Simulation summary

With RPBE//rev-vdW-DF2, we obtain for BH2 on the (321) surface of molybdenum precovered with 3.0 (CH3)3CN species per nm² (1.67 nm² cell) (remark: the same calculation in rev-vdW-DF2 missed its lab check on clean surfaces; the layer rearranges into a lower form than its reference; the search may have missed a lower arrangement of the layer; the clean surface's cell may differ in width) a change in adsorption energy from the clean surface (positive if weaker) of -0.05 eV. With rev-vdW-DF2, we obtain for CH3O on Ru(0001) with 0.6 p-cymene nm⁻² preadsorbed (1.59 nm² cell, cymene: p-cymene) (remark: this method missed its lab check on clean surfaces; the clean surface's cell may differ in width) a change in adsorption energy from the clean surface (positive if weaker) of 0.08 eV.